DFT results

r2SCAN gives an O atom (bonded to 1 In, 1 Ga and 1 Zn; 2.59 Å from the defect) at an O vacancy (charge 0; the missing O was bonded to 2 Ga and 2 Zn; nearest metals Ga at 1.5 Å, Ga at 1.6 Å, Zn at 2.5 Å, Zn at 3.3 Å and Zn at 3.6 Å) in underdense amorphous InGaZnO₄ of density 5.24 g/cm³ (remark: not checked against measurements; a learned potential made the glass; with the core hole its sign may differ) a ΔEB(O 1s, initial state) with respect to the pristine-film O average of 0.01 eV and an O 1s binding energy shift in the initial-state approximation, relative to the same atom without the defect of -0.06 eV.